DFT results

Calculations on a neutral Al-on-Hf antisite in HfCoAl5 in P4/mmm (28-atom cell, from the pure elements) with DFT-PBEsol yield a ΔEf of 2.20 eV. Calculations on B_C (6-fold site) in CCs in Pnma (substituted fraction x = 1/16) with r2SCAN+D3(BJ)-ATM yield a substitution energy of 2.24 eV. Calculations on Ni_Fe (site 4 of 5) in B₄Co₃Fe₅ in Cm (substituted fraction x = 1/15) with DFT-PBEsol yield a substitution energy of 0.25 eV. Calculations on Ni₂PdSi₂ in P4/mbm with DFT-HSE06 yield an elastic tensor component C33 of 246.3 GPa, an elastic tensor component C44 of 72.26 GPa, a polycrystalline Poisson's ratio ν (Hill average) of 0.327, an isotropic aggregate VP of 6.266 km s⁻¹, a vt (polycrystal) of 3.174 km s⁻¹ and a θD^el of 464.5 K. Calculations on NiRu₇Si₁₂ in C222 with DFT-r2SCAN yield a N(E) within ~0.4 eV of EF of 0.319 states/eV per atom. Calculations on a (112̄0)-oriented Pb₂S₂SeSn surface in P3̄m1 (8.4 Å slab) with DFT-HSE06 yield a CBM depth below vacuum of 3.19 eV. With DFT-HSE06, we obtain for a (100)-oriented CoPt₃ surface in I4/mmm (7.6 Å slab) a theoretical electronic band gap of 0.00 eV. With r2SCAN0, we obtain for a neutral Se vacancy (next to 2 Ac, 3 Na and 1 Y) in Na2AcYSe4 in P2/m (32-atom cell) a theoretical largest gap near EF of 2.058 eV, a theoretical E_LUMO − E_HOMO of 1.380 eV, a net magnetic moment of the simulation cell (spin only) of 0.000 μ_B and a max. atomic spin moment ms of 0.137 μ_B.